DFT results

AlN(0001) fully covered by NH2 and NH3 in a 3:1 ratio, one per top Al site, reaction N-H* + Mo(MeCp)(CO)2(NO) → N-Mo(CO)2(NO)* + MeCpH (Mo(MeCp)(CO)2(NO) = dicarbonyl(methylcyclopentadienyl)(nitrosyl)molybdenum), 1.00 nm² supercell by rev-vdW-DF2//r²SCAN+rVV10 (remark: not checked against measurements; the polar slab has an unscreened field) -> reaction energy to the fully separated products, referenced to the separated reactants 0.34 eV, energy of the separated products relative to the separated reactants, with surface annealing 0.06 eV
CH2C adsorbed on Ir(111) precovered with 3.9 O per nm², 1.03 nm² cell by rev-vdW-DF2 -> net charge of the adsorbed species by Bader analysis -0.28 e, adsorption-induced work function change -0.39 eV, highest adsorbate normal-mode frequency (harmonic approximation) 3095 1/cm
amorphous SiO2 with 4.1 OH per nm², etch step (*O)2SiF2 + HF(g) + HF(g) → (*O)SiF3 + *OH + HF(g) (HF breaking the Si-O back bond, with a second HF as the proton's relay), at a site where one Si atom starts bonded to F at 1.58, F at 1.58, O at 1.59, O at 1.61 Å, 1.45 nm² cell by ωB97M-V//r²SCAN+rVV10 with a CCSD(T) cluster correction (remark: r2SCAN+rVV10 missed its lab check on barriers; a better way to the gas may need less; one patch of a glass that a learned potential made; one site of one small amorphous model; the reference surface relaxed to a lower form; the surface is metastable, as it has a lower form) -> overall barrier including desorption (largest rise from any state to a later one) 1.07 eV
polar orthorhombic HfO2 (space group Pca2_1) with 3.12% of the cations replaced by La and 3.12% by Nb, σ = 0, single SQS configuration, Hf30LaNbO64 by DFT (PBEsol) (remark: not checked against measurements) -> calculated bandgap energy (counting any defect levels) 3.09 eV
β-silicon nitride, point defect P_N, charge +1, spin 1/2, on the N site with 3 Si at a mean 1.73 Å, about C3h symmetry, nucleus: Si with 4 N at 1.72 to 1.73 Å, 4.38 Å from the atom with the most spin, mean of 6 alike by hybrid DFT (HSE06) (remark: this charge is never the stable one; the isotropic part lacks core polarization) -> isotropic hyperfine interaction with the ²⁹Si nucleus -0.60 MHz, ²⁹Si anisotropic HFCC A_aniso (A∥ = A_iso + 2A_aniso) -0.23 MHz
W-O bond breaking by HF(aq) in WO3 modeled as a WO2(OH)-OWO2OH cluster, 3 additional explicit water molecules, 1 M etchant, pathway in which the metal first binds the incoming group by ωB97M-V/SMD//B3LYP-D4 (remark: this method missed its lab check; the metal has fewer neighbors than in many solids, so may react far more easily than its film; the metal may hold too few waters; ωB97M-V's barriers on metals are below measured ones; forms with a further bridge, which can be much lower, were left out) -> free energy of activation ΔG_act (25 °C, max. rise from reactants or any prior minimum) 46.6 kJ mol⁻¹, log10(k_Eyring/s⁻¹) per bond at 25 °C with 1 mol/L etchant 4.6
P21/m AuAl(010) with one adsorbed Cl atom per cell, 160 Å² surface cell, cell with β = 92° by r²SCAN + Boltzmann transport (remark: this method missed its lab check on pure metals; a wider cell would probably scatter more) -> drift-momentum loss fraction 1 − p on electron scattering (specular = 0) 0.288, direction-averaged (ρ − ρ_bulk)·d per surface of a thick film 5.89 μΩ cm nm, Δρ·d per surface, thick-film limit, I ∥ [100] 8.12 μΩ cm nm, added resistivity times thickness per surface of a thick film (current perpendicular to [100]) 3.66 μΩ cm nm, diffuse scattering cross-section per defect, σ_diff 8.8 Å², excess ρ·t over the clean surface for a normalized defect density of 1 nm⁻² 1.79 μΩ cm nm
a-InGaZnO4 (cooling rate 270 K/ps), 24 Zn atoms, pristine structure from quench run 5 by HSE06 on r²SCAN geometries (remark: such values missed their lab check; a learned potential made the glass) -> average magnitude of the ⁶⁷Zn quadrupole coupling constant C_Q over all Zn atoms 22.9 MHz, mean zinc-67 quadrupolar coupling magnitude C_Q for the 21 atoms with 4 oxygen nearest neighbours 22.9 MHz, mean zinc-67 quadrupolar coupling magnitude C_Q for the 3 atoms with 5 oxygen nearest neighbours 23.1 MHz
single W atom adsorbed on Cu(110) by transition-state theory on PBEsol with r²SCAN+rVV10's prefactor (remark: the same calculation in r2SCAN+rVV10 missed its lab check on barriers; the adatom is metastable, as it's lower once it enters or rearranges the surface; functionals disagree on its spin; the prefactor is assumed, and may be tenfold off) -> per-path rate constant for adatom exchange with a surface atom at 25 °C 5.3e+10 s⁻¹, per-path rate constant for adatom exchange with a surface atom at 100 °C 1.2e+11 s⁻¹
Mo(CH3NCH2) on the Mo/Si-terminated (110) surface of tetragonal MoSi2 by rev-vdW-DF2 -> shortest Mo–Si bond length between adsorbate and surface 2.31 Å, minimum Mo-Mo bond length between adsorbate and surface 2.66 Å, shortest N–Mo bond length between adsorbate and surface 2.18 Å, r(Mo–C) within the adsorbate 2.17 Å, longest intra-adsorbate C-H bond length 1.11 Å, r(Mo–N) within the adsorbate 2.18 Å
unpassivated clean GaSb(110) surface, reaction Be (adatom) + Ga (top layer) → Be (top layer) + Ga (adatom) (an adatom's exchange into the top layer), 1.58 nm² surface cell by r²SCAN+rVV10 (remark: not checked against measurements) -> activation barrier 0.20 eV, reverse barrier 0.73 eV
single gas-phase pair of neutral Li and Ca atoms, lowest-lying state found, unrestricted orbitals by scalar-relativistic PBE0 (remark: unlike r2SCAN's) -> N_α − N_β at R = 1.1 Å 1, N_α − N_β at R = 1.2 Å 1, N_α − N_β at R = 1.3 Å 1, N_α − N_β at R = 1.4 Å 1, N_α − N_β at R = 1.5 Å 1, N_α − N_β at R = 1.6 Å 1